Simulation summary

1. Cs2Cu2AuBr6 (C2/m): r²SCAN+rVV10 electric field gradient (EFG) V_zz at gold nuclei 12.7 ×10²¹ V/m², Au-site field-gradient asymmetry parameter 0.06, size of the Au NMR quadrupolar coupling C_Q 168 MHz, maximum gold nuclear quadrupole resonance (NQR) frequency 84.3 MHz
2. CsHg2VCl8 (P-1): r²SCAN+rVV10 size of the Hg NMR quadrupolar coupling C_Q 275 MHz, maximum mercury nuclear quadrupole resonance (NQR) frequency 141 MHz
3. CuInTe2 (Pmn2_1): r²SCAN+rVV10 one-dimensional r.m.s. amplitude of vibration of copper atoms at 298 K 0.139 Å, one-dimensional r.m.s. amplitude of vibration of indium atoms at 298 K 0.131 Å, one-dimensional r.m.s. amplitude of vibration of tellurium atoms at 298 K 0.118 Å
4. CaCoO(AsO4) (P2_12_12_1): r²SCAN+U electric field gradient (EFG) V_zz at calcium nuclei -2.81 ×10²¹ V/m², Ca-site field-gradient asymmetry parameter 0.42, size of the Ca NMR quadrupolar coupling C_Q 2.77 MHz, maximum calcium nuclear quadrupole resonance (NQR) frequency 0.583 MHz, electric field gradient (EFG) V_zz at cobalt nuclei 2.74 ×10²¹ V/m², Co-site field-gradient asymmetry parameter 0.41
5. FeNiRh4Al2 (P4/mmm): DFT (r2SCAN) ρλ product along the least favorable axis 30.6 ×10⁻¹⁶ Ω m², transport spin polarisation 82 %
6. Co4NiPt (Pmmm): r²SCAN + SOC magnetocrystalline anisotropy constant 3.60 MJ/m³, MAE 0.31 meV per magnetic atom, μ₀H_K 6.2 T, magnetic hardness parameter 1.45, theoretical (BH)_max 431 kJ/m³
7. Ba3Fe2RhO9 (P-3m1): r²SCAN + SOC Fe orbital moment for magnetization along the c axis 0.020 μB, Rh orbital moment for magnetization along the c axis 0.023 μB, orbital magnetic moment of iron with spins along the a axis 0.019 μB, orbital magnetic moment of rhodium with spins along the a axis 0.023 μB
8. α-SnO (P4/nmm): r²SCAN+rVV10 electronic part of the thermal expansion -0.7 10⁻⁶/K
9. FeNi3Rh2 (C2/m): r²SCAN + SOC orbital moment per Fe atom for M ∥ [0.06 0 1] 0.072 μB, orbital moment per Rh atom for M ∥ [0.06 0 1] 0.040 μB, orbital moment per Fe atom for M ∥ [1 0 −0.19] 0.054 μB, orbital moment per Rh atom for M ∥ [1 0 −0.19] 0.043 μB
10. Zn0.75Ni0.25O (P6_3mc), statistically disordered mixed crystal: DFT (r2SCAN) net spin magnetic moment per atom 0.00 Bohr magnetons per atom
11. HgCdS2 (P21/m): r²SCAN+rVV10 electric field gradient (EFG) V_zz at mercury nuclei 55.6 ×10²¹ V/m², Hg-site field-gradient asymmetry parameter 0.22, size of the Hg NMR quadrupolar coupling C_Q 521 MHz, maximum mercury nuclear quadrupole resonance (NQR) frequency 262 MHz
12. CuSnIrS4 (Imma), Mössbauer signal from 193Ir nuclei: DFT (r2SCAN) quadrupole splitting (QS) at the Ir site 1.25 mm/s, electric field gradient (EFG) V_zz at iridium nuclei 7.57 ×10²¹ V/m², Ir-site field-gradient asymmetry parameter 0.67